Formula	Symmetry	Case	Functional	Distance from Sr to P (the 4 nearest P) [Å]	Stretching force constant between Sr and P (the 4 nearest P) [eV/Å²]
zinc-blende InP	F-43m	Sr on In's site, charge -1	r2SCAN	2.85	5.0